Formula, System, Theory, Remark, Surface stress along the cell's 3.29 Å edge (positive if tensile) [N/m], Surface stress perpendicular to the cell's 3.29 Å edge (positive if tensile) [N/m], Magnitude of the shear surface stress along the cell's 3.29 Å edge [N/m]
a free-standing (0001) film of 5 cation layers cut from layered hexagonal (P63/mmc) AlN, "indexed on a 3.3 × 3.3 × 4.1 Å cell, bare", r²SCAN+rVV10, not checked against measurements, 4.57, 4.57, 0.00